Within optB88-vdW//rev-vdW-DF2, the surface reaction N2H4(ads) + Br(ads) → NH2NH(ads) + HBr(ads) on Mo(110) bearing 5.3 preadsorbed Br per nm² (A = 1.12 nm²) (remark: the same calculation in rev-vdW-DF2 missed its lab check on clean surfaces' barriers; the layer rearranges into a higher form than its reference, and a lower one may exist) is found to have a reverse reaction barrier with respect to separately adsorbed products of 0.72 eV. the reaction chd* → cyclo[CH2CHCHCHCHCH]* + H* on Rh(211) (chd: 1,3-cyclohexadiene) was studied in RPBE//rev-vdW-DF2, where its activation energy (Ea) relative to the adsorbed reactant state equals 0.60 eV and its ETS − E(gas-phase reactant) equals -0.92 eV. Within ωB97M-V//ωB97X-D3(BJ), gas-phase fragmentation of the TaF3(OH)⁻ anion to TaF2(OH)⁻ and atomic fluorine (remark: not checked against measurements) is found to have a D(0 K) of 6.80 eV. the gas-phase dissociation TaCl4(NMe2)⁺ → TaCl4⁺ + NMe2 was studied in ωB97M-V//ωB97X-D3(BJ) (remark: not checked against measurements), where its D(0 K) equals 1.85 eV.